| Crystal | Case | Method | Remark | Result |
|---|---|---|---|---|
| β-Si₃N₄(0001) (6.0 NH₂/nm², 6.0 NH/nm²) | surface N atom (bonded to 2 Si, and to Hf of the adsorbate; 1.5 Å below the adsorbate-free surface's top heavy atom) beside the adsorbed product of the step N-HfCl2(NH2)* + NH3 → N-HfCl(NH2)2* + HCl (earlier: HfCl4 binds at N-H and loses Cl as HCl, then NH3 replaces the grafted group's Cl with NH2, releasing HCl), coverage 0.67 per nm² | r²SCAN ΔSCF on r²SCAN+rVV10 geometries | its lab check passed, but had no case like this; the product may have lower forms | N 1s BE (vs. E_vac of the adsorbate-free surface, one-point calibration to experiment) 399.61 eV; N 1s CLS relative to the substrate component -0.81 eV; N 1s CLS in the initial-state approximation, relative to the substrate peak -0.70 eV; core-hole screening contribution to the N 1s BE shift relative to the substrate signal -0.11 eV |
| amorphous SiO₂ with 4.1 OH groups/nm² | N atom (in C16H41HfN4; bonded to 2 C and Hf; N-C 1.45 to 1.46 Å, N-Hf 2.08 Å; one of 2 alike) of reacted Hf(NEt2)4 (turned into C16H41HfN4 (with H from the slab, on O)), coverage 0.34 per nm² | HSE06 ΔSCF on r²SCAN+rVV10 geometries | its lab check passed, but had no case like this; one small patch, and a learned potential made the glass; the surface is metastable, as it has a lower form; other products may be lower | N 1s BE (vs. E_vac of the adsorbate-free surface, one-point calibration to experiment) 402.44 eV |
| amorphous InGaZnO4 with 6.9 OH per nm² | N atom (in C6H18N3Ti; bonded to 2 C and Ti, and to Ga of the surface) of the adsorbed product of the step O-H* + Ti(NMe2)4 → O-Ti(NMe2)3* + HNMe2, coverage 0.86 per nm² | PBEsol ΔSCF on r²SCAN+rVV10 geometries | its lab check passed, but had no case like this; one small patch, and a learned potential made the glass; the surface is metastable, as it has a lower form; the product may have lower forms | N 1s BE (vs. E_vac of the adsorbate-free surface, one-point calibration to experiment) 403.48 eV |
| (2×2)-O/Ru(0001) (0.25 ML, hcp hollow) | N atom (bonded to 2 C and Zr; one of 2 alike) of intact adsorbed Zr(NMe2)4, coverage 0.99 per nm² | PBEsol ΔSCF on r²SCAN+rVV10 geometries | its lab check passed, but had no case like this; the hole is probably overscreened in this small cell | Fermi-referenced N 1s XPS binding energy calibrated to a single measured peak 397.84 eV |
| hydroxylated m-HfO₂(1̄11) slab with 2.3 singly coordinated and 2.3 bridge-bonded OH groups per nm² of surface | N atom (bonded to 2 C and Hf; accepting an H bond from O) of intact adsorbed Hf(NEtMe)4, coverage 0.76 per nm² | r²SCAN ΔSCF on r²SCAN+rVV10 geometries | its lab check passed, but had no case like this | N 1s BE (vs. E_vac of the adsorbate-free surface, one-point calibration to experiment) 402.58 eV |
| AlN(0001), with NH2 on three in four of the top Al atoms and NH3 on the rest | surface N atom (bonded to 3 H and Al; donating 3 H bonds to N; level with the surface's top heavy atom; one of 3 alike) | r²SCAN ΔSCF on r²SCAN+rVV10 geometries | its lab check passed, but had no case like this; the slab has an unscreened polarization field | N 1s binding energy (referenced to the vacuum level, calibrated to one measured line) 403.39 eV; core-hole screening contribution to the N 1s BE shift relative to the substrate signal 1.21 eV |
| bare Ir(111) | N atom (bonded to 3 F, and to Ir of the surface) of intact adsorbed NF3, coverage 0.98 per nm² | r²SCAN ΔSCF on r²SCAN+rVV10 geometries | its lab check passed, but had no case like this; at best metastable, as a reacted form is lower | Fermi-referenced N 1s XPS binding energy calibrated to a single measured peak 405.07 eV |
| gaseous aniline | N atom (bonded to 2 H and C), isolated molecule | RPBE ΔSCF on r²SCAN+rVV10 geometries | - | N 1s binding energy (referenced to the vacuum level, calibrated to one measured line) 405.20 eV; N 1s CLS relative to N coordinated to 3 H in an isolated NH₃ molecule -0.32 eV |
| bare TiN(100) | N atom (bonded to 3 F, and to Ti of the surface) of intact adsorbed NF3, coverage 0.86 per nm² | RPBE ΔSCF on r²SCAN+rVV10 geometries | its lab check passed, but had no case like this; at best metastable, as a reacted form is lower | Fermi-referenced N 1s XPS binding energy calibrated to a single measured peak 404.73 eV; N 1s CLS relative to the substrate component 7.51 eV |
| bare W(110) | N atom (in C6H17N3Si; bonded to 2 C and Si) of reacted SiH(NMe2)3 (split into C6H18N3Si (on W) and H (on W)), coverage 0.88 per nm² | RPBE ΔSCF on r²SCAN+rVV10 geometries | its lab check passed, but had no case like this; other products may be lower; the hole is probably overscreened in this small cell | Fermi-referenced N 1s XPS binding energy calibrated to a single measured peak 398.54 eV |
| bare Si(100) slab with p(2×2) dimer buckling | N atom (bonded to 2 C and Sn; N-C 1.45 Å, N-Sn 2.04 Å) of intact adsorbed Sn(NMe2)4, coverage 0.85 per nm² | r²SCAN ΔSCF on r²SCAN+rVV10 geometries | its lab check passed, but had no case like this; at best metastable, as a reacted form is lower | N 1s BE (vs. E_vac of the adsorbate-free surface, one-point calibration to experiment) 403.18 eV |
| bare α-Al2O3(0001) | N atom (bonded to 2 C and Zr) of intact adsorbed Zr(NMe2)4, coverage 0.73 per nm² | PBEsol ΔSCF on r²SCAN+rVV10 geometries | its lab check passed, but had no case like this | N 1s BE (vs. E_vac of the adsorbate-free surface, one-point calibration to experiment) 402.99 eV |